DFT results

solid TiZr(C5H11NO2)3(C3H7O)2 (C5H11NO2 has SMILES CN(CC[O-])CC[O-], C3H7O has SMILES CCC[O-]), molecular crystal in C2/c with Z = 4 in the primitive cell, ordered approximant of a disordered structure / rev-vdW-DF2 / shortest intermolecular H-H contact: 1.96 Å / shortest intermolecular C-H contact: 2.69 Å / shortest intermolecular Ti-C contact: 3.97 Å